DFT results

With harmonic transition-state theory on r2SCAN+rVV10//rev-vdW-DF2, we obtain for the reaction MoO2F* → MoOF* + O* on Mo(321) (remark: the same calculation in rev-vdW-DF2 missed its lab check on barriers) a base-10 logarithm of the forward reaction rate constant in s⁻¹ at 200 °C of 6.1, a base-10 logarithm of the forward reaction rate constant in s⁻¹ at 300 °C of 7.4, a base-10 logarithm of the forward reaction rate constant in s⁻¹ at 400 °C of 8.3 and a log10(k_rev/s⁻¹) at 300 °C, per site at unit coverages of 3.5.
With harmonic transition-state theory on rev-vdW-DF2, we obtain for the surface step cyclo[CH2CH2CH2CH2CH2]* → cyclo[CH2CH2CH2CH2CH]* + H* on the Ni-terminated δ-Ni2Si(100) surface, axes b < a < c (remark: this method missed its lab check on barriers) a base-10 logarithm of the forward reaction rate constant in s⁻¹ at 200 °C of 4.4, a base-10 logarithm of the forward reaction rate constant in s⁻¹ at 300 °C of 5.8, a base-10 logarithm of the forward reaction rate constant in s⁻¹ at 400 °C of 6.8, a log10(k_rev/s⁻¹) at 300 °C, per site at unit coverages of 7.9 and a log₁₀ of the surface reaction probability per collision from the gas phase at 300 °C of -4.4.
Calculations on CH2CCHC(a) → CHCCHC(a) + H(a) on the Ir(111) facet with harmonic transition-state theory on r2SCAN+rVV10//rev-vdW-DF2 (remark: the same calculation in rev-vdW-DF2 missed its lab check on barriers) yield a base-10 logarithm of the forward reaction rate constant in s⁻¹ at 200 °C of 4.4, a base-10 logarithm of the forward reaction rate constant in s⁻¹ at 300 °C of 5.9, a base-10 logarithm of the forward reaction rate constant in s⁻¹ at 400 °C of 7.1 and a log10(k_rev/s⁻¹) at 300 °C, per site at unit coverages of 5.5.
With harmonic transition-state theory on optB88-vdW//rev-vdW-DF2, we obtain for the surface reaction CF3C(O)2CC(CF3)O_ads → CC(CF3)O_ads + CF3C(O)O_ads over Rh(211) (remark: the same calculation in rev-vdW-DF2 missed its lab check on barriers) a base-10 logarithm of the forward reaction rate constant in s⁻¹ at 200 °C of 10.5, a base-10 logarithm of the forward reaction rate constant in s⁻¹ at 300 °C of 11.0, a base-10 logarithm of the forward reaction rate constant in s⁻¹ at 400 °C of 11.4 and a log10(k_rev/s⁻¹) at 300 °C, per site at unit coverages of -5.9.